We ran PET-OMat-S (machine-learned potential) on Y3ScAl2N6 [C2] (remark: doubtful: the cell and its end members may not have kept one structure) and found that its energy of mixing from Sc2AlN3 and Y2AlN3 in the Immm structure is 18.86 meV/atom.